Simulation summary

r2SCAN+U+rVV10 run on K3Mn2Br8 (space group R-3m) finished: mean Bader basin volume (K) = 23.7 Å³, mean Bader basin volume (Mn) = 13.8 Å³, mean Bader basin volume (Br) = 41.9 Å³
r²SCAN run on Ba2Au3Sn (space group Pmm2) finished: mean Bader basin volume (Ba) = 26.8 Å³, mean Bader basin volume (Au) = 30.8 Å³, mean Bader basin volume (Sn) = 30.9 Å³